GePt2S4Se2 [P3m1], on the lattice of SnPt2S4Se2
functional: HSE06
calculated minimum direct band gap: 1.557 eV
median of the energy distribution of optical transitions: 3.586 eV